Computed values

EAM (force field) run on Co₂PtNi₃ (P3m1, No. 156), biaxial ε∥ = -2.4%, (0001) plane finished: E_strain = 15.32 meV per atom, mean biaxial stress (tension positive) = -9.346 GPa